First-principles data

With r2SCAN meta-GGA, we obtain for TaYB₄ in No. 191 a second-highest principal plasma energy divided by the highest of 1, a solar absorptance α_s (flat surface) of 45 %, a visible light transmittance of a film 10 nm thick of 23 %, a −ε_1/ε_2 at 633 nm of 0.00, a reflectance at 633 nm of 54 % and a reflectance difference between polarizations at 633 nm of 1 points. Calculations on tetradymite-type Hf₂PTe₂ with r²SCAN+rVV10 yield a second-highest principal plasma energy divided by the highest of 1, a solar absorptance α_s (flat surface) of 57 %, a visible light transmittance of a film 10 nm thick of 39 %, a −ε_1/ε_2 at 633 nm of 0.00, a reflectance at 633 nm of 32 % and a reflectance difference between polarizations at 633 nm of 17 points. With r2SCAN meta-GGA, we obtain for Ti₄GeC₃ MAX phase a second-highest principal plasma energy divided by the highest of 1, a solar absorptance α_s (flat surface) of 46 %, a visible light transmittance of a film 10 nm thick of 23 %, a −ε_1/ε_2 at 633 nm of 0.00, a reflectance at 633 nm of 55 % and a reflectance difference between polarizations at 633 nm of 2 points. With r2SCAN meta-GGA, we obtain for Ba2NbVO6 in I4/mmm (remark: only rough, in a semimetal) a second-highest principal plasma energy divided by the highest of 0.97. With r²SCAN+rVV10, we obtain for Zr5InBi3 in P63/mcm a second-highest principal plasma energy divided by the highest of 0.91, a solar absorptance α_s (flat surface) of 44 %, a visible light transmittance of a film 10 nm thick of 27 %, a −ε_1/ε_2 at 1550 nm of 0.00, a reflectance at 1550 nm of 66 % and a reflectance difference between polarizations at 1550 nm of 4 points. With r2SCAN meta-GGA, we obtain for AlTaB in No. 63 a second-highest principal plasma energy divided by the highest of 0.92, a solar absorptance α_s (flat surface) of 49 %, a visible light transmittance of a film 200 nm thick of 0.00 %, a −ε_1/ε_2 at 555 nm of 0.00, a reflectance at 555 nm of 42 % and a reflectance difference between polarizations at 555 nm of 11 points. With r2SCAN meta-GGA, we obtain for Sn₂GaTa₅ in No. 140 a second-highest principal plasma energy divided by the highest of 0.64, a solar absorptance α_s (flat surface) of 45 %, a visible light transmittance of a film 200 nm thick of 0.00 %, a −ε_1/ε_2 at 555 nm of 0.00, a reflectance at 555 nm of 51 % and a reflectance difference between polarizations at 555 nm of 2 points. With r²SCAN+rVV10, we obtain for In4Bi3As in Pm-3m a second-highest principal plasma energy divided by the highest of 1, a solar absorptance α_s (flat surface) of 23 %, a visible light transmittance of a film 10 nm thick of 12 %, a −ε_1/ε_2 at 532 nm of 1.34, a reflectance at 532 nm of 80 % and a reflectance difference between polarizations at 532 nm of 0 points. With r2SCAN meta-GGA, we obtain for Y3Si4 in Cmcm a second-highest principal plasma energy divided by the highest of 0.88, a solar absorptance α_s (flat surface) of 46 %, a visible light transmittance of a film 10 nm thick of 24 %, a −ε_1/ε_2 at 633 nm of 0.00, a reflectance at 633 nm of 55 % and a reflectance difference between polarizations at 633 nm of 7 points. With r2SCAN meta-GGA, we obtain for ThSi2-type yttrium disilicide a second-highest principal plasma energy divided by the highest of 0.84, a solar absorptance α_s (flat surface) of 32 %, a −ε_1/ε_2 at 1064 nm of 0.51, a reflectance at 1064 nm of 74 % and a reflectance difference between polarizations at 1064 nm of 10 points. With r2SCAN meta-GGA, we obtain for InTi₂N in No. 194 a second-highest principal plasma energy divided by the highest of 1, a solar absorptance α_s (flat surface) of 46 %, a visible light transmittance of a film 10 nm thick of 21 %, a −ε_1/ε_2 at 633 nm of 0.00, a reflectance at 633 nm of 53 % and a reflectance difference between polarizations at 633 nm of 6 points. With r2SCAN meta-GGA, we obtain for Sc2Hf3Ge4 in P21/c a second-highest principal plasma energy divided by the highest of 0.93, a solar absorptance α_s (flat surface) of 49 %, a visible light transmittance of a film 10 nm thick of 28 %, a −ε_1/ε_2 at 633 nm of 0.00, a reflectance at 633 nm of 47 % and a reflectance difference between polarizations at 633 nm of 4 points.